With r2SCAN, we obtain for YbTiWO6 (P4mm) an electronic density of states near the Fermi level (within about 0.2 eV) of 0.715 states/eV per atom.